DFT results

Formula	Space group	Functional	Result
tetragonal BCCuY	P4/nmm	r2SCAN	V/N 12.6 Å³/atom
orthorhombic ScZr₁₄Ti intermetallic	Amm2	r2SCAN	number of electrons in occupied 3d states per Sc atom 1.7; mean energy of the filled scandium 3d states measured from the Fermi level -1.21 eV; number of electrons in occupied 4d states per Zr atom 3.1; mean energy of the filled zirconium 4d states measured from the Fermi level -1.38 eV; number of electrons in occupied 3d states per Ti atom 2.8; mean energy of the filled titanium 3d states measured from the Fermi level -1.11 eV
triclinic C₆H₁₀CuLi₂O₁₁	P-1	r²SCAN+rVV10 shifted to the HSE06 gap	refractive index at 589 nm normal to the bc plane 1.44; n(589 nm) at 15° from the b axis 1.58; refractive index at 26° from [001] at a wavelength of 589 nm 1.65
Ca3Rh2In3	P-62m	r2SCAN	principal component of the electric field gradient at the indium site 9.92 ×10²¹ V/m²; asymmetry parameter of the electric field gradient at In 1; magnitude of the In quadrupole coupling constant 185 MHz; highest zero-field quadrupole resonance frequency of the In nuclei 28.2 MHz